Computed values

## Cl at the Σ11 (113)[1-10] symmetric tilt grain boundary in bcc W, one solute atom per 1.00 nm²
GGA-PBEsol results
remark: the same calculation in r2SCAN missed its lab check
segregation energy from a substitutional site in bulk W (negative if bound) (most stable site): -2.87 eV